Calculated properties

SnCa2S2O2 (#55)
functional: MACE-MPA-0 (machine-learned potential)
remark: doubtful: the cell and its end members may not have kept one structure
mixing enthalpy with respect to Pbam Ca2SnO4 and Pbam Ca2SnS4: 196.2 meV/atom